Crystal	Symmetry	Method	Theoretical Eg^dir [eV]
In₄PAs₂Sb	No. 115	r²SCAN0	1.116